compound & symmetry & system & method & result \\
\hline
Ag$_{3}$Hg$_{2}$Ga$_{3}$Te$_{8}$ & P$\bar{4}$ & - & HSE06 & theoretical band gap 0.81 eV \\
InVO4 & Cmcm & (011) surface & r2SCAN & ionisation energy 7.91 eV \\